Computed values

Within DFT-r2SCAN, cubic Na2PtH6 in No. 225 is found to have an elastic constant (C11) of 47.2 GPa, an elastic constant (C12) of 15.3 GPa and an elastic constant (C44) of 19.5 GPa. hexagonal CaCoOS in No. 186 was studied in DFT-r2SCAN, where its elastic constant (C11) equals 140 GPa, its elastic constant (C12) equals 59.1 GPa, its elastic constant (C13) equals 54.2 GPa, its elastic constant (C33) equals 100 GPa and its elastic constant (C44) equals 38.8 GPa. orthorhombic MnPd3Au2 in No. 65 was studied in DFT-r2SCAN, where its elastic constant (C44) equals 76.5 GPa, its elastic constant (C55) equals 81.7 GPa and its elastic constant (C66) equals 49.2 GPa. Within DFT-r2SCAN, tetragonal La2Pt4Ga3Si in No. 115 (remark: elastically unstable) is found to have an elastic constant (C11) of 180 GPa, an elastic constant (C12) of 72.8 GPa, an elastic constant (C13) of 130 GPa, an elastic constant (C33) of 173 GPa, an elastic constant (C44) of 49.5 GPa and an elastic constant (C66) of -13.5 GPa. cubic ordered Mg0.25Hg0.75S in No. 215 was studied in r2SCAN+rVV10, where its elastic constant (C11) equals 71.7 GPa, its elastic constant (C12) equals 56.2 GPa and its elastic constant (C44) equals 21.6 GPa. rhombohedral Sc(HCO2)3 in No. 167 was studied in r2SCAN+rVV10, where its elastic constant (C11) equals 26.1 GPa, its elastic constant (C12) equals 15.0 GPa, its elastic constant (C13) equals 18.9 GPa, its elastic constant (C33) equals 108 GPa, its elastic constant (C44) equals 14.9 GPa and its elastic constant (C14) equals 3.8 GPa. triclinic La3(BO3)S3 in No. 2 was studied in DFT-r2SCAN, where its elastic constant (C24) equals -11.6 GPa, its elastic constant (C25) equals 6.9 GPa, its elastic constant (C26) equals 3.9 GPa, its elastic constant (C34) equals -0.9 GPa, its elastic constant (C35) equals 5.3 GPa and its elastic constant (C36) equals -2.7 GPa. monoclinic Ce2Rh2Ga in No. 15 was studied in DFT-r2SCAN, where its elastic constant (C44) equals 20.9 GPa, its elastic constant (C55) equals 21.9 GPa, its elastic constant (C66) equals 36.7 GPa, its elastic constant (C15) equals -13.0 GPa, its elastic constant (C25) equals 5.9 GPa and its elastic constant (C35) equals -3.2 GPa. monoclinic AgBSe2 in No. 12 was studied in r2SCAN+rVV10, where its elastic constant (C44) equals 4.2 GPa, its elastic constant (C55) equals 6.8 GPa, its elastic constant (C66) equals 15.4 GPa, its elastic constant (C15) equals -2.8 GPa, its elastic constant (C25) equals -5.2 GPa and its elastic constant (C35) equals -5.6 GPa. Within r2SCAN+U, triclinic CaFeP2O7 in No. 2 is found to have an elastic constant (C44) of 33.4 GPa, an elastic constant (C55) of 32.2 GPa, an elastic constant (C66) of 38.4 GPa, an elastic constant (C14) of 6.1 GPa, an elastic constant (C15) of -12.6 GPa and an elastic constant (C16) of 0.9 GPa. Within DFT-r2SCAN, HfZr2N in Immm is found to have an elastic constant (C11) of 279 GPa, an elastic constant (C12) of 96.3 GPa, an elastic constant (C13) of 55.8 GPa, an elastic constant (C22) of 315 GPa, an elastic constant (C23) of 99.9 GPa and an elastic constant (C33) of 252 GPa. La6AlGe2 in Immm was studied in DFT-r2SCAN, where its elastic constant (C11) equals 71.5 GPa, its elastic constant (C12) equals 23.8 GPa, its elastic constant (C13) equals 25.6 GPa, its elastic constant (C22) equals 70.1 GPa, its elastic constant (C23) equals 27.1 GPa and its elastic constant (C33) equals 74.4 GPa.